ScMg2Pt3 in P4/mmm by r2SCAN => mean Bader basin volume (Sc) 9.6 Å³, mean Bader basin volume (Mg) 5.2 Å³, mean Bader basin volume (Pt) 25.8 Å³
Ba5Mg4Ga in P4/mmm by r2SCAN => reflectance (450 nm) 52 %, reflectance (550 nm) 56 %, reflectance (633 nm) 52 %, reflectance (650 nm) 51 %
Cs3Mg2GeBr9 in P-3m1 by r2SCAN+rVV10 shifted to the HSE06 gap => onset of direct absorption at 1 per μm 3.93 eV, computed onset above band gap 0.70 eV, onset of direct absorption at 10 per μm 3.98 eV, direct absorption at 589 nm 0.00 per μm, efficiency of an ideal solar cell 0.5 μm thick by direct absorption 0.1 %
C18H19BrO2 in P21 by r2SCAN+rVV10 => energy above hull 169 meV/atom, cohesive energy 4.89 eV/atom, density 1.61 g/cm³
La4SnBi2Se in P2/m by r2SCAN+rVV10 => reflectance (450 nm) 36 %, reflectance (550 nm) 35 %, reflectance (633 nm) 34 %, reflectance (650 nm) 34 %
C14H11BrClNO in P-1 by HSE06 => computed least direct gap 2.92 eV, computed band gap with spin-orbit coupling 2.92 eV
K3PuO4(OH)2·2H2O in P21/c by r2SCAN => computed least direct gap 2.31 eV, computed band gap with spin-orbit coupling 1.80 eV
TiCo4Ga3 in I4/mmm by r2SCAN => elastic constant (C11) 330 GPa, elastic constant (C12) 73.7 GPa, elastic constant (C13) 123 GPa, elastic constant (C33) 299 GPa, elastic constant (C44) 122 GPa, elastic constant (C66) 65.7 GPa